## Ca3ZnO (space group Pm-3m)
r2SCAN+rVV10 results
shear elastic modulus: 33 GPa
E-modulus: 81 GPa

## NaScS2 (space group R-3m, No. 166)
DFT-r2SCAN results
r2SCAN-BTE phonon thermal conductivity at room temperature, maximised over all directions: 8.04 W/mK